Relaxed structures from a DFT study of Sc on W's site in free-standing monolayer 2H-WSe2

They can include metastable forms and reference structures, such as a clean host or a free molecule. Learned potentials proposed many of the starting structures, and made any amorphous part.

A slab (ScSe72W35, charge +1), relaxed in rev-vdW-DF2:
108
Lattice="19.8263 0 0 -9.9132 17.1701 0 0 0 19" pbc="T T F"
Se 6.609 1.91 7.817
Se 9.913 1.91 7.813
Se 13.209 1.91 7.818
Se 16.524 1.907 7.83
Se 0.001 2.036 7.832
Se -1.669 4.833 7.809
Se 4.958 4.768 7.817
Se 8.26 4.769 7.819
Se 11.562 4.771 7.817
Se 14.863 4.772 7.821
Se 1.665 4.851 7.79
Se -3.311 7.648 7.811
Se 3.31 7.648 7.816
Se 6.611 7.63 7.813
Se 9.913 7.627 7.816
Se 13.213 7.628 7.814
Se -0.002 7.656 7.816
Se -4.945 10.478 7.811
Se -1.648 10.495 7.812
Se 1.649 10.498 7.812
Se 4.946 10.483 7.813
Se 8.258 10.483 7.816
Se 11.565 10.485 7.82
Se -6.563 13.309 7.81
Se -3.283 13.34 7.816
Se 0.003 13.35 7.812
Se 3.286 13.344 7.813
Se 6.569 13.315 7.815
Se 9.914 13.355 7.829
Se -8.148 16.155 7.83
Se -4.879 16.187 7.79
Se -1.635 16.213 7.816
Se 1.639 16.213 7.814
Se 4.902 16.202 7.815
Se 8.163 16.16 7.816
Se 3.271 1.889 7.852
W 6.629 -0.001 9.499
W 9.916 0.005 9.5
W 13.188 0.002 9.502
W 4.949 2.857 9.499
W 8.263 2.858 9.499
W 11.56 2.864 9.501
W 14.864 2.858 9.502
W -1.686 2.953 9.502
W 1.646 3.003 9.501
W 3.313 5.742 9.499
W 6.606 5.727 9.499
W 9.912 5.722 9.499
W 13.213 5.726 9.5
W -3.319 5.754 9.501
W 0.006 5.753 9.5
W -1.659 8.597 9.5
W 1.653 8.602 9.499
W 4.962 8.585 9.499
W 8.26 8.579 9.5
W 11.565 8.579 9.5
W 14.865 8.583 9.5
W -6.589 11.419 9.5
W -3.297 11.435 9.5
W 0 11.447 9.5
W 3.297 11.441 9.5
W 6.595 11.42 9.501
W 9.908 11.443 9.501
W -8.199 14.235 9.501
W -4.927 14.299 9.5
W -1.637 14.302 9.5
W 1.644 14.305 9.501
W 4.926 14.291 9.502
W 8.205 14.256 9.503
W -6.489 17.094 9.5
W 6.536 17.148 9.503
Sc 9.896 17.16 9.504
Se 3.272 1.89 11.149
Se 6.609 1.91 11.181
Se 9.912 1.91 11.187
Se 13.207 1.91 11.186
Se 16.524 1.908 11.175
Se 0.002 2.038 11.173
Se -1.669 4.835 11.193
Se 4.959 4.768 11.181
Se 8.26 4.769 11.18
Se 11.561 4.771 11.183
Se 14.863 4.773 11.182
Se 1.666 4.852 11.21
Se -3.311 7.649 11.189
Se 3.31 7.648 11.183
Se 6.61 7.629 11.186
Se 9.913 7.627 11.183
Se 13.213 7.629 11.186
Se -0.002 7.657 11.183
Se -4.944 10.478 11.189
Se -1.649 10.495 11.187
Se 1.648 10.498 11.188
Se 4.946 10.482 11.188
Se 8.258 10.482 11.184
Se 11.565 10.485 11.18
Se -6.561 13.308 11.191
Se -3.283 13.34 11.183
Se 0.002 13.349 11.188
Se 3.285 13.343 11.189
Se 6.569 13.313 11.189
Se 9.915 13.354 11.175
Se -8.146 16.154 11.174
Se -4.878 16.187 11.21
Se -1.635 16.212 11.183
Se 1.638 16.212 11.188
Se 4.901 16.201 11.19
Se 8.162 16.159 11.191

A slab (ScSe72W35, charge -1), relaxed in rev-vdW-DF2:
108
Lattice="19.8263 0 0 -9.9132 17.1701 0 0 0 19" pbc="T T F"
Se 3.288 1.898 7.84
Se 6.611 1.907 7.819
Se 9.914 1.908 7.819
Se 13.217 1.907 7.821
Se 16.54 1.897 7.844
Se 0 2.028 7.824
Se -1.664 4.834 7.806
Se 1.664 4.833 7.805
Se 4.957 4.77 7.82
Se 8.261 4.769 7.82
Se 11.566 4.769 7.821
Se 14.87 4.769 7.822
Se -3.308 7.648 7.816
Se 3.308 7.649 7.814
Se 6.61 7.63 7.819
Se 9.914 7.628 7.82
Se 13.217 7.63 7.82
Se 0 7.657 7.816
Se -4.946 10.484 7.814
Se -1.649 10.497 7.816
Se 1.648 10.497 7.816
Se 4.946 10.485 7.813
Se 8.259 10.488 7.822
Se 11.567 10.488 7.822
Se -6.577 13.321 7.818
Se -3.287 13.343 7.816
Se 3.287 13.343 7.817
Se 6.576 13.321 7.818
Se 0 13.35 7.816
Se 9.913 13.353 7.825
Se -8.163 16.16 7.815
Se -4.901 16.197 7.808
Se -1.638 16.21 7.816
Se 1.638 16.21 7.817
Se 4.899 16.196 7.809
Se 8.163 16.16 7.817
W 4.956 2.859 9.499
W 8.262 2.86 9.5
W 11.565 2.86 9.501
W 14.871 2.858 9.502
W -1.66 2.962 9.501
W 1.662 2.961 9.5
W 6.608 5.724 9.499
W 9.913 5.722 9.501
W 13.219 5.723 9.501
W -3.312 5.752 9.501
W 0 5.76 9.5
W 3.312 5.752 9.499
W -4.956 8.588 9.501
W -1.654 8.599 9.501
W 1.654 8.599 9.5
W 4.956 8.588 9.5
W 8.261 8.581 9.5
W 11.565 8.581 9.501
W -6.589 11.423 9.501
W -3.297 11.44 9.501
W 0 11.448 9.501
W 3.297 11.44 9.501
W 6.589 11.424 9.501
W 9.913 11.445 9.501
W -8.223 14.256 9.501
W -4.927 14.294 9.501
W -1.643 14.302 9.501
W 1.642 14.302 9.501
W 4.926 14.294 9.502
W 8.222 14.255 9.502
W -6.531 17.124 9.5
W 6.53 17.122 9.502
W -3.277 17.165 9.5
W 0 17.168 9.501
W 3.277 17.165 9.502
Sc 9.914 17.16 9.501
Se 3.289 1.899 11.159
Se 6.61 1.908 11.18
Se 9.913 1.908 11.182
Se 13.217 1.907 11.182
Se 16.54 1.897 11.159
Se 0.001 2.029 11.177
Se -1.663 4.834 11.195
Se 1.664 4.833 11.194
Se 4.956 4.77 11.178
Se 8.26 4.769 11.18
Se 11.565 4.769 11.181
Se 14.87 4.769 11.18
Se -3.308 7.648 11.186
Se 3.308 7.648 11.185
Se 6.609 7.63 11.181
Se 9.913 7.628 11.182
Se 13.217 7.63 11.182
Se 0 7.656 11.184
Se -4.946 10.485 11.188
Se -1.649 10.497 11.186
Se 1.649 10.496 11.185
Se 4.946 10.484 11.187
Se 8.259 10.488 11.179
Se 11.567 10.488 11.18
Se -6.577 13.321 11.183
Se -3.288 13.343 11.185
Se 0 13.35 11.186
Se 3.287 13.342 11.186
Se 6.576 13.32 11.184
Se 9.913 13.353 11.178
Se -8.163 16.16 11.186
Se -4.901 16.197 11.193
Se -1.639 16.21 11.185
Se 1.638 16.21 11.186
Se 4.899 16.196 11.195
Se 8.163 16.16 11.187
